At the WC level, HfPdNi2Ge2 [P4mm, no. 99] (under biaxial strain of +1% in the (001) plane) shows an electronic DOS in a window of about ±0.2 eV centered on the Fermi energy of 0.992 states/eV per atom.
At the r2SCAN+rVV10 level, MgAgSn2 [P4/mmm, no. 123] shows an electronic DOS in a window of about ±0.2 eV centered on the Fermi energy of 0.330 states/eV per atom and an average electron speed at the Fermi level of 11.03 10⁵ m/s.